First-principles data

r2SCAN run on SnSiO₄ (Fmmm, #69) finished: conduction-band effective mass = 0.56 m_e
r2SCAN run on YLuSi₂O₇ (C2, #5) finished: conduction-band effective mass = 0.51 m_e
PBE run on Zn₈S₆SeTe (Cm, #8) finished: conduction-band effective mass = 0.14 m_e
PBE+D3(BJ) run on In₂SeS (R3m, #160), atomically thin sheet, 3-layer finished: conduction-band effective mass = 0.17 m_e